With r²SCAN-D4//rev-vdW-DF2, we obtain for solid Co(C8H12)(C9H7) (C8H12 has SMILES CC1=C(C)C(C)=C1C, C9H7 has SMILES c1cc[c-]2cccc2c1) (molecular solid, space group P21, 2 formula units in the primitive cell) (remark: the same calculation in rev-vdW-DF2 missed its lab check on differences between like compounds; melting and decomposition are ignored; this method overstates metal-organics' vapor pressures, on average over tenfold; a very soft mode may overstate the entropy and pressure) a log10 of the vapor pressure in Pa at 25 °C of 0.9, a log10 of the vapor pressure in Pa at 75 °C of 3.1, a log10 of the vapor pressure in Pa at 125 °C of 4.8 and a temperature at which the vapour pressure of the solid reaches 1 Torr of 324 K.